DFT results

We ran RPBE on Sr2Au6Zn3 (R-3c) (remark: −0.50 eV on another face) and found that its RPBE-calculated adsorption energy E_ads for OH is -0.78 eV. When the (111) surface of Ni2TaGa (Fm-3m) (no spin) is calculated with r2SCAN, the WF is 4.87 eV. We ran r2SCAN on a (10-10)-oriented Fe1 Te2 Zr6 surface (P-62m) and found that its WF is 3.52 eV. We ran r2SCAN on inverse perovskite Eu3PbO and found that its bulk modulus B0 is 53 GPa. When a (101)-oriented Os1 Ta5 surface (C2/m) is calculated with r2SCAN, the surface energy per unit area is 2.80 J m-2. When B1 Ga1 Na2 O4 (I-4) is calculated with r2SCAN, the mean atomic volume is 10.6 Å^3/atom. When Y2MgO (R-3m) is calculated with HSE06, the calculated energy gap is 0.00 eV. We ran r2SCAN on Ba3 O9 Sb2 Sr1 (P-1) (spin-restricted) and found that its density ρ is 5.79 g cm⁻³ and its cohesive energy is 5.05 eV atom⁻¹. When a (111)-oriented Au1 Br4 Tl1 surface (C2/c) is calculated with r2SCAN+rVV10, the E_vac − E_VBM is 7.08 eV. When TlBO2 (P41) is calculated with r2SCAN, the E_f is -1.97 eV atom⁻¹. When a (100)-oriented half-Heusler MgCuBi surface is calculated with r2SCAN, the WF is 4.03 eV. We ran HSE06 on Ca3SbN (Pm-3m) and found that its calculated smallest direct gap is 1.10 eV, its calculated band-gap energy (incl. SOC) is 0.97 eV, its density ρ is 3.73 g cm⁻³ and its formation energy ΔEcp relative to the most competing phases is -144 meV atom⁻¹. We ran r2SCAN on Cd3 Cu1 Se16 Zn12 (I-43m) and found that its mean atomic volume is 23.6 Å^3/atom. When Al1 Be4 Cr1 (P-3m1) is calculated with r2SCAN, the G is 128 GPa and the modulus of elasticity in tension is 280 GPa. When a dilute Lu dopant in Hf1 N5 Zr5 (C2/m) is calculated with r2SCAN, the solution energy of Lu relative to its pure element is -0.59 eV, the solution energy of Lu at the solubility limit is -0.06 eV and the relaxation volume of the Lu solute is 3.0 Å3. When a hydrogen interstitial (H_i) in As2 Ge1 Se4 (R-3m) is calculated with r2SCAN+rVV10, against HSE06's band edges, the depth of the defect's deepest level from the nearer band edge is 0.31 eV, the donor level below the CBM is 0.52 eV, the acceptor level above the VBM is 0.31 eV and the H⁺ interstitial formation energy at the valence band edge is 0.71 eV.